Simulation summary

ordered W0.75Mo0.25O3 [No. 99], neutral W-site vacancy (V(W)) (site 1 of 3), supercell size: 32 atoms; DFT-PBE (remark: doubtful: the moment doesn't fit the electron count, so bands are partly filled on this k-mesh); net spin moment of the cell 5.777 μB; largest spin moment on one atom 1.212 μB
C, substitutional N impurity (N(C)) in a sheet, 5.56% N substitution; HSEsol (remark: doubtful); net spin moment of the cell 0.000 μB; largest spin moment on one atom 0.000 μB
AlGaInN3 [No. 156], substitutional C on the N site (C(N)) (next to 1 Ga and 3 In), substituted fraction x = 1/18; DFT (LDA) (remark: doubtful: the moment doesn't fit the electron count, so bands are partly filled on this k-mesh); net spin moment of the cell 0.750 μB; largest spin moment on one atom 0.354 μB
GeSi13 [No. 160], neutral Si-site vacancy (V(Si)) (site 2 of 13), supercell size: 42 atoms; DFT-PBE (remark: doubtful); net spin moment of the cell 0.115 μB; largest spin moment on one atom 0.012 μB
ordered Si0.5Ge0.25Sn0.25 [No. 156], neutral Si-site vacancy (V(Si)) (next to 1 Ge and 3 Sn), supercell size: 36 atoms; DFT-HSE06 (remark: doubtful); net spin moment of the cell 0.000 μB
In4Sb3As [P-43m], neutral As vacancy, 32-atom cell; DFT-PBEsol (remark: doubtful); net spin moment of the cell 0.493 μB; largest spin moment on one atom 0.023 μB
HgZnTe2 [R3m], neutral Zn vacancy, under +2.4% of biaxial strain in the (0001) plane ({111} on the underlying cubic axes), 28-atom cell; DFT-PBE (remark: doubtful); net spin moment of the cell 0.351 μB; largest spin moment on one atom 0.049 μB
Ga6SeS5, substitutional Zn on the Ga site (Zn(Ga)) (site 3 of 6) in a sheet, substituted fraction x = 1/18; DFT (LDA) (remark: doubtful); net spin moment of the cell 0.500 μB; largest spin moment on one atom 0.055 μB
ordered MgGe0.5Si0.5N2 [No. 4], substitutional S on the N site (S(N)) (site 4 of 4), substituted fraction x = 1/16; DFT-PBEsol; net spin moment of the cell 0.925 μB; largest spin moment on one atom 0.194 μB
ordered NaLiTe0.5Se0.5 [No. 160], substitutional Zn on the Na site (Zn(Na)) (next to 6 Li, 1 Se and 3 Te), 12.5% Zn substitution; revPBE (remark: doubtful); net spin moment of the cell 0.103 μB; largest spin moment on one atom 0.025 μB
ordered Hf0.25Ti0.75O2 [No. 8], substitutional Sb on the Ti site (Sb(Ti)) (site 3 of 3), 16.7% Sb substitution; DFT-PBEsol (remark: doubtful: the moment doesn't fit the electron count, so bands are partly filled on this k-mesh); net spin moment of the cell 0.818 μB; largest spin moment on one atom 0.188 μB
HfSSe [No. 164], neutral Se-site vacancy (V(Se)), supercell size: 24 atoms; HSEsol (remark: doubtful); net spin moment of the cell 0.000 μB